compound; space group; case; experiment; method; result
HfZr₃O₈ (hafnium zirconium oxide); P1̄, #2; (102) slab; -; r2SCAN meta-GGA; γ_surf 1.48 J/m²
(001)-oriented intermetallic K₃Au₅In surface; Imma, #74; -; -; r2SCAN meta-GGA; γ_surf 0.45 J/m²
TmMn₂O₅ (thulium manganese oxide); Pbam, #55; -; density = 6.9 g/cm³ (X-ray); r²SCAN+U; "crystallographic density D_x 6.99 g/cm³; energy above the lowest-energy combination of other phases -31 meV atom⁻¹"
K₂Nb₃F₉ (potassium niobium fluoride); C2/m, #12; -; -; r²SCAN+rVV10; "crystallographic density D_x 4.06 g/cm³; energy above the lowest-energy combination of other phases 1 meV atom⁻¹; E_coh per atom 5.17 eV per atom"
(112)-oriented CuAu-ordered Ga₂AsP surface; -; against: water; -; DD-RSH-CAM, as a correction to r²SCAN; "depth of the valence band maximum below the vacuum level from DD-RSH-CAM 5.49 eV; electron affinity (EA) from the DD-RSH-CAM hybrid functional 3.58 eV"
Fe₂TeO₆; P4₂/mnm, #136; -; -; r²SCAN+U; K_0 203 GPa
intermetallic LuIr₇; Fm3̄m, #225; -; -; r2SCAN meta-GGA; formation enthalpy -0.30 eV per atom
Sc4In3Al; Im-3m; -; -; r2SCAN meta-GGA; formation enthalpy -0.48 eV per atom
Nb3Tc; P4/mmm; (212) surface; -; r2SCAN meta-GGA; electron work function 3.75 eV
Ca₉Sn₃O₂ (calcium tin oxide); P3̄m1, #164; -; -; r2SCAN meta-GGA; "crystallographic density D_x 3.56 g/cm³; energy above the lowest-energy combination of other phases 20 meV atom⁻¹; E_coh per atom 3.88 eV per atom"
Bi₃VO₇ (bismuth vanadium oxide); P1̄, #2; -; -; G₀W₀@r²SCAN (with r²SCAN's spin-orbit coupling added); "computed smallest direct gap from G0W0 with spin-orbit coupling 4.22 eV; computed G₀W₀+SOC gap difference E_g(direct) − E_g(fundamental) 0.00 eV"
Ta3Al; Cmcm; -; Ta3Al (phase not stated): formation enthalpy = -37.2 kJ/mol (298 K, Knudsen effusion mass spectrometry); r²SCAN+rVV10; formation enthalpy -0.18 eV per atom
MgHg₂CdSe₄ (magnesium mercury cadmium selenide); I4̄2m, #121; -; -; r²SCAN+rVV10; formation enthalpy -0.65 eV per atom
Mn; Im3̄m, #229; -; Mn (cubic, I-43m): bulk modulus = 125 GPa (293 K, adiabatic); r2SCAN meta-GGA; K_0 80 GPa
CsCl-type NiBe; -; -; -; r2SCAN meta-GGA; formation enthalpy -0.46 eV per atom
PmAgSb2; P4/nmm; (112) surface; -; r2SCAN meta-GGA; "r²SCAN adsorption energy of O -0.301 eV; E_ads of OOH (r2SCAN) 2.54 eV; ΔE(O*) − ΔE(OOH*) computed with r2SCAN -2.84 eV"